Calculated properties

At the ωB97M-V//ωB97X-D3(BJ) level, the gas-phase ligand exchange Cu(dmap)2 + SiH2Cl2 → Cu(dmap)Cl + SiH2ClOCH(CH2N(CH3)2)(CH3) (dmap: 1-dimethylamino-2-propoxide) shows an Eckart-barrier tunneling enhancement factor at the highest saddle point at 100 °C of 1, an Eckart-barrier tunneling enhancement factor at the highest saddle point at 200 °C of 1, an Eckart-barrier tunneling enhancement factor at the highest saddle point at 300 °C of 1 and an Eckart-barrier tunneling enhancement factor at the highest saddle point at 400 °C of 1.

At the ωB97M-V//ωB97X-D3(BJ) level, the gas-phase protolysis SiH(CH3)3 + CH3OH → Si(CH3)3(OCH3) + H2 shows an Eckart-barrier tunneling enhancement factor at the highest saddle point at 100 °C of 1.7, an Eckart-barrier tunneling enhancement factor at the highest saddle point at 200 °C of 1.4, an Eckart-barrier tunneling enhancement factor at the highest saddle point at 300 °C of 1.2 and an Eckart-barrier tunneling enhancement factor at the highest saddle point at 400 °C of 1.2.

According to ωB97M-V//ωB97X-D3(BJ), the gas-phase reaction Hf(MeCp)2(CH3)2 + Si(OH)(NH2)3 → Hf(OSi(NH2)3)(MeCp)(CH3)2 + MeCpH (second reactant: a molecular model of a silanol on nitride; surface modeled: silicon nitride; MeCpH: 1-methylcyclopentadiene) has an Eckart-barrier tunneling enhancement factor at the highest saddle point at 100 °C of 3.5, an Eckart-barrier tunneling enhancement factor at the highest saddle point at 200 °C of 2.1, an Eckart-barrier tunneling enhancement factor at the highest saddle point at 300 °C of 1.6 and an Eckart-barrier tunneling enhancement factor at the highest saddle point at 400 °C of 1.4.

According to ωB97M-V//ωB97X-D3(BJ), the gas-phase reaction HN(CH3)2 + cyclo[NHSiH2NHSiH2] → CH3N(CH3)SiH2NHSiH2NH2 (second reactant: a molecular model of a silazane ring of two Si; surface modeled: silicon nitride) has an Eckart-barrier tunneling enhancement factor at the highest saddle point at 100 °C of 1.2, an Eckart-barrier tunneling enhancement factor at the highest saddle point at 200 °C of 1.1, an Eckart-barrier tunneling enhancement factor at the highest saddle point at 300 °C of 1.1 and an Eckart-barrier tunneling enhancement factor at the highest saddle point at 400 °C of 1.1.

At the ωB97M-V//ωB97X-D3(BJ) level, the gas-phase silylation Mo((CH3)3CN)2(N(CH3)2)2 + SiH4 → Mo((CH3)3CN)2(N(CH3)2)(SiH3) + HN(CH3)2 shows an Eckart-barrier tunneling enhancement factor at the highest saddle point at 100 °C of 1, an Eckart-barrier tunneling enhancement factor at the highest saddle point at 200 °C of 1, an Eckart-barrier tunneling enhancement factor at the highest saddle point at 300 °C of 1 and an Eckart-barrier tunneling enhancement factor at the highest saddle point at 400 °C of 1.

At the ωB97M-V//ωB97X-D3(BJ) level, the gas-phase abstraction pathway from SiH(CH3)3 + H to SiH(CH2)(CH3)2 + H2 shows an Eckart-barrier tunneling enhancement factor at the highest saddle point at 100 °C of 4.2, an Eckart-barrier tunneling enhancement factor at the highest saddle point at 200 °C of 2.4, an Eckart-barrier tunneling enhancement factor at the highest saddle point at 300 °C of 1.8 and an Eckart-barrier tunneling enhancement factor at the highest saddle point at 400 °C of 1.5.

According to ωB97M-V//ωB97X-D3(BJ), the gas-phase ligand exchange Mo(CH2CHCH2)Cp(CO)2 + Zn(C2H5)2 → Mo(C2H5)Cp(CO)2 + Zn(CH2CHCH2)(C2H5) has an Eckart-barrier tunneling enhancement factor at the highest saddle point at 100 °C of 1, an Eckart-barrier tunneling enhancement factor at the highest saddle point at 200 °C of 1, an Eckart-barrier tunneling enhancement factor at the highest saddle point at 300 °C of 1 and an Eckart-barrier tunneling enhancement factor at the highest saddle point at 400 °C of 1.

At the ωB97M-V//ωB97X-D3(BJ) level, the ligand redistribution BBr3(g) + SiH2Cl2(g) → BBr2Cl(g) + SiH2BrCl(g) shows an Eckart-barrier tunneling enhancement factor at the highest saddle point at 100 °C of 1, an Eckart-barrier tunneling enhancement factor at the highest saddle point at 200 °C of 1, an Eckart-barrier tunneling enhancement factor at the highest saddle point at 300 °C of 1 and an Eckart-barrier tunneling enhancement factor at the highest saddle point at 400 °C of 1.

At the ωB97M-V//ωB97X-D3(BJ) level, the gas-phase ligand exchange SiH2Cl2 + Al(N(CH3)2)3 → SiHCl2N(CH3)2 + AlH(N(CH3)2)2 shows an Eckart-barrier tunneling enhancement factor at the highest saddle point at 100 °C of 1, an Eckart-barrier tunneling enhancement factor at the highest saddle point at 200 °C of 1, an Eckart-barrier tunneling enhancement factor at the highest saddle point at 300 °C of 1 and an Eckart-barrier tunneling enhancement factor at the highest saddle point at 400 °C of 1.

According to ωB97M-V//ωB97X-D3(BJ), the gas-phase reaction Al(CH3CH(CH3)O)(CH3)2 + SiH(OSiH3)3 → Al(Si(OSiH3)3)(CH3)2 + CH3CH(CH3)OH (second reactant: a molecular model of a hydride; surface modeled: silica) (remark: another of the model's groups binds in the highest saddle, which may lie too low) has an Eckart-barrier tunneling enhancement factor at the highest saddle point at 100 °C of 1, an Eckart-barrier tunneling enhancement factor at the highest saddle point at 200 °C of 1, an Eckart-barrier tunneling enhancement factor at the highest saddle point at 300 °C of 1 and an Eckart-barrier tunneling enhancement factor at the highest saddle point at 400 °C of 1.

According to ωB97M-V//ωB97X-D3(BJ), the gas-phase oxidative addition Ru(cod)(CO)2 + H2 → RuH2(cod)(CO)2 (cod: 1,5-cyclooctadiene) has an Eckart-barrier tunneling enhancement factor at the highest saddle point at 100 °C of 1, an Eckart-barrier tunneling enhancement factor at the highest saddle point at 200 °C of 1, an Eckart-barrier tunneling enhancement factor at the highest saddle point at 300 °C of 1 and an Eckart-barrier tunneling enhancement factor at the highest saddle point at 400 °C of 1.

At the ωB97M-V//ωB97X-D3(BJ) level, the gas-phase reaction HCl + SiH(NH2)3 → H2 + SiCl(NH2)3 (second reactant: a molecular model of a hydride on nitride; surface modeled: silicon nitride) shows an Eckart-barrier tunneling enhancement factor at the highest saddle point at 100 °C of 1.2, an Eckart-barrier tunneling enhancement factor at the highest saddle point at 200 °C of 1.1, an Eckart-barrier tunneling enhancement factor at the highest saddle point at 300 °C of 1.1 and an Eckart-barrier tunneling enhancement factor at the highest saddle point at 400 °C of 1.1.

According to ωB97M-V//ωB97X-D3(BJ), gas-phase protolytic ligand exchange between NbF5 and CH3CH(CH3)OH forming Nb(CH3CH(CH3)O)F4 and HF has an Eckart-barrier tunneling enhancement factor at the highest saddle point at 100 °C of 1, an Eckart-barrier tunneling enhancement factor at the highest saddle point at 200 °C of 1, an Eckart-barrier tunneling enhancement factor at the highest saddle point at 300 °C of 1 and an Eckart-barrier tunneling enhancement factor at the highest saddle point at 400 °C of 1.

According to ωB97M-V//ωB97X-D3(BJ), the bimolecular gas-phase abstraction step CF3 + SiHCl3 → CHF3 + SiCl3 has an Eckart-barrier tunneling enhancement factor at the highest saddle point at 100 °C of 2.2, an Eckart-barrier tunneling enhancement factor at the highest saddle point at 200 °C of 1.7, an Eckart-barrier tunneling enhancement factor at the highest saddle point at 300 °C of 1.4 and an Eckart-barrier tunneling enhancement factor at the highest saddle point at 400 °C of 1.3.

At the ωB97M-V//ωB97X-D3(BJ) level, the gas-phase conversion of NbI5 to Nb(HCOO)I4 via protonolysis by HCOOH with release of HI shows an Eckart-barrier tunneling enhancement factor at the highest saddle point at 100 °C of 1, an Eckart-barrier tunneling enhancement factor at the highest saddle point at 200 °C of 1, an Eckart-barrier tunneling enhancement factor at the highest saddle point at 300 °C of 1 and an Eckart-barrier tunneling enhancement factor at the highest saddle point at 400 °C of 1.

According to ωB97M-V//ωB97X-D3(BJ), the gas-phase reaction NH3 + Si(OCH3)(OSiH3)3 → CH3OH + Si(NH2)(OSiH3)3 (second reactant: a molecular model of a methoxy group; surface modeled: silica) has an Eckart-barrier tunneling enhancement factor at the highest saddle point at 100 °C of 1, an Eckart-barrier tunneling enhancement factor at the highest saddle point at 200 °C of 1, an Eckart-barrier tunneling enhancement factor at the highest saddle point at 300 °C of 1 and an Eckart-barrier tunneling enhancement factor at the highest saddle point at 400 °C of 1.

At the ωB97M-V//ωB97X-D3(BJ) level, the gas-phase abstraction Ru(EtCp)2 + OH → Ru(cyclo[C(CH2CH2)CHCHCHCH])(EtCp) + H2O shows an Eckart-barrier tunneling enhancement factor at the highest saddle point at 100 °C of 1, an Eckart-barrier tunneling enhancement factor at the highest saddle point at 200 °C of 1, an Eckart-barrier tunneling enhancement factor at the highest saddle point at 300 °C of 1 and an Eckart-barrier tunneling enhancement factor at the highest saddle point at 400 °C of 1.

At the ωB97M-V//ωB97X-D3(BJ) level, the gas-phase oxidative addition Co(CO)2(NO) + HCl → CoHCl(CO)2(NO) (remark: spin-contaminated) shows an Eckart-barrier tunneling enhancement factor at the highest saddle point at 100 °C of 1.4, an Eckart-barrier tunneling enhancement factor at the highest saddle point at 200 °C of 1.3, an Eckart-barrier tunneling enhancement factor at the highest saddle point at 300 °C of 1.2 and an Eckart-barrier tunneling enhancement factor at the highest saddle point at 400 °C of 1.1.

At the ωB97M-V//ωB97X-D3(BJ) level, gas-phase protolytic ligand exchange between TiBr4 and (CH3)3CNH2 forming Ti((CH3)3CNH)Br3 and HBr shows an Eckart-barrier tunneling enhancement factor at the highest saddle point at 100 °C of 1.6, an Eckart-barrier tunneling enhancement factor at the highest saddle point at 200 °C of 1.3, an Eckart-barrier tunneling enhancement factor at the highest saddle point at 300 °C of 1.2 and an Eckart-barrier tunneling enhancement factor at the highest saddle point at 400 °C of 1.2.

According to ωB97M-V//ωB97X-D3(BJ), the gas-phase reaction HfCpCl3 + Si(OH)2(OSiH3)2 → Hf(OSi(OH)(OSiH3)2)CpCl2 + HCl (second reactant: a molecular model of a geminal silanol; surface modeled: silica) has an Eckart-barrier tunneling enhancement factor at the highest saddle point at 100 °C of 1, an Eckart-barrier tunneling enhancement factor at the highest saddle point at 200 °C of 1, an Eckart-barrier tunneling enhancement factor at the highest saddle point at 300 °C of 1 and an Eckart-barrier tunneling enhancement factor at the highest saddle point at 400 °C of 1.

According to ωB97M-V//ωB97X-D3(BJ), the gas-phase oxygen transfer RhCp + N2O → RhOCp + N2 has an Eckart tunneling correction factor at 100 °C for the highest transition state on the triplet path of 1, an Eckart tunneling correction factor at 200 °C for the highest transition state on the triplet path of 1, an Eckart tunneling correction factor at 300 °C for the highest transition state on the triplet path of 1 and an Eckart tunneling correction factor at 400 °C for the highest transition state on the triplet path of 1.

At the ωB97M-V//ωB97X-D3(BJ) level, the gas-phase reaction Hf(CH3O)(MeCp)2(CH3) + HOSiH2OSiH2OH → Hf(OSiH2OSiH2OH)(CH3O)(MeCp)2 + CH4 (second reactant: a molecular model of a pair of neighbouring silanols; surface modeled: silica) shows an Eckart-barrier tunneling enhancement factor at the highest saddle point at 100 °C of 1.1, an Eckart-barrier tunneling enhancement factor at the highest saddle point at 200 °C of 1, an Eckart-barrier tunneling enhancement factor at the highest saddle point at 300 °C of 1 and an Eckart-barrier tunneling enhancement factor at the highest saddle point at 400 °C of 1.

According to ωB97M-V//ωB97X-D3(BJ), the ligand redistribution Si(CH3)4(g) + SiH2Cl2(g) → SiCl(CH3)3(g) + SiH2ClCH3(g) has an Eckart-barrier tunneling enhancement factor at the highest saddle point at 100 °C of 1, an Eckart-barrier tunneling enhancement factor at the highest saddle point at 200 °C of 1, an Eckart-barrier tunneling enhancement factor at the highest saddle point at 300 °C of 1 and an Eckart-barrier tunneling enhancement factor at the highest saddle point at 400 °C of 1.

According to ωB97M-V//ωB97X-D3(BJ), the gas-phase reaction Hf(N(CH3)2)3Cp + cyclo[OSiH2OSiH2] → Hf(OSiH2OSiH2N(CH3)2)(N(CH3)2)2Cp (second reactant: a molecular model of a siloxane ring of two Si; surface modeled: silica) has an Eckart-barrier tunneling enhancement factor at the highest saddle point at 100 °C of 1, an Eckart-barrier tunneling enhancement factor at the highest saddle point at 200 °C of 1, an Eckart-barrier tunneling enhancement factor at the highest saddle point at 300 °C of 1 and an Eckart-barrier tunneling enhancement factor at the highest saddle point at 400 °C of 1.

At the ωB97M-V//ωB97X-D3(BJ) level, the oxo-transfer reaction WOF4 + CO → WF4 + CO2 in the gas phase shows an Eckart-barrier tunneling enhancement factor at the highest saddle point at 100 °C of 1.2, an Eckart-barrier tunneling enhancement factor at the highest saddle point at 200 °C of 1.1, an Eckart-barrier tunneling enhancement factor at the highest saddle point at 300 °C of 1.1 and an Eckart-barrier tunneling enhancement factor at the highest saddle point at 400 °C of 1.1.

At the ωB97M-V//ωB97X-D3(BJ) level, the gas-phase oxidative addition CoCp(CO) + H2 → CoH2Cp(CO) shows a ratio of the Eckart tunneling-corrected to the uncorrected rate constant at 100 °C (highest TS, singlet pathway) of 1, a ratio of the Eckart tunneling-corrected to the uncorrected rate constant at 200 °C (highest TS, singlet pathway) of 1, a ratio of the Eckart tunneling-corrected to the uncorrected rate constant at 300 °C (highest TS, singlet pathway) of 1 and a ratio of the Eckart tunneling-corrected to the uncorrected rate constant at 400 °C (highest TS, singlet pathway) of 1.

According to ωB97M-V//ωB97X-D3(BJ), the gas-phase reaction Si(OCH3)3(CH2CH2CH3) + cyclo[OSiH2OSiH2] → Si(OCH3)2(CH2CH2CH3)(OSiH2OSiH2OCH3) (second reactant: a molecular model of a siloxane ring of two Si; surface modeled: silica) has an Eckart-barrier tunneling enhancement factor at the highest saddle point at 100 °C of 1, an Eckart-barrier tunneling enhancement factor at the highest saddle point at 200 °C of 1, an Eckart-barrier tunneling enhancement factor at the highest saddle point at 300 °C of 1 and an Eckart-barrier tunneling enhancement factor at the highest saddle point at 400 °C of 1.

At the ωB97M-V//ωB97X-D3(BJ) level, the gas-phase protolysis Ti(N(CH3)2)4 + N2H4 → Ti(N(CH3)2)3(NH2NH) + HN(CH3)2 shows an Eckart-barrier tunneling enhancement factor at the highest saddle point at 100 °C of 2.2, an Eckart-barrier tunneling enhancement factor at the highest saddle point at 200 °C of 1.6, an Eckart-barrier tunneling enhancement factor at the highest saddle point at 300 °C of 1.4 and an Eckart-barrier tunneling enhancement factor at the highest saddle point at 400 °C of 1.3.

At the ωB97M-V//ωB97X-D3(BJ) level, the gas-phase oxidative addition IrH(CO)3 + NH3 → IrH2(NH2)(CO)3 shows an Eckart-barrier tunneling enhancement factor at the highest saddle point at 100 °C of 5, an Eckart-barrier tunneling enhancement factor at the highest saddle point at 200 °C of 2.4, an Eckart-barrier tunneling enhancement factor at the highest saddle point at 300 °C of 1.8 and an Eckart-barrier tunneling enhancement factor at the highest saddle point at 400 °C of 1.5.

According to ωB97M-V//ωB97X-D3(BJ), the gas-phase reaction Si(CH3)3(N(CH3)2) + SiCl(OSiH3)3 → SiCl(CH3)3 + Si(OSiH3)3(N(CH3)2) (second reactant: a molecular model of a chloride; surface modeled: silica) has an Eckart-barrier tunneling enhancement factor at the highest saddle point at 100 °C of 1, an Eckart-barrier tunneling enhancement factor at the highest saddle point at 200 °C of 1, an Eckart-barrier tunneling enhancement factor at the highest saddle point at 300 °C of 1 and an Eckart-barrier tunneling enhancement factor at the highest saddle point at 400 °C of 1.

At the ωB97M-V//ωB97X-D3(BJ) level, the gas-phase protolysis Ga(C2H5)3 + HCOOH → Ga(C2H5)2(HCOO) + C2H6 shows an Eckart-barrier tunneling enhancement factor at the highest saddle point at 100 °C of 1, an Eckart-barrier tunneling enhancement factor at the highest saddle point at 200 °C of 1, an Eckart-barrier tunneling enhancement factor at the highest saddle point at 300 °C of 1 and an Eckart-barrier tunneling enhancement factor at the highest saddle point at 400 °C of 1.

At the ωB97M-V//ωB97X-D3(BJ) level, the gas-phase silylation reaction Nb(N(CH3)2)5 + SiH4 → Nb(N(CH3)2)4(SiH3) + HN(CH3)2 shows an Eckart-barrier tunneling enhancement factor at the highest saddle point at 100 °C of 4.8, an Eckart-barrier tunneling enhancement factor at the highest saddle point at 200 °C of 2.4, an Eckart-barrier tunneling enhancement factor at the highest saddle point at 300 °C of 1.8 and an Eckart-barrier tunneling enhancement factor at the highest saddle point at 400 °C of 1.5.